First-principles data

| Crystal | Symmetry | Method | Bulk modulus [GPa] |
|---|---|---|---|
| TiTa2O7 | Ima2 | r²SCAN | 176 |
| CuScTi2S6 | P1 | r²SCAN | 53 |
| SmTiGe | P4/nmm | r²SCAN | 85 |
| Cd3Se2S | Cc | r2SCAN+rVV10 | 57 |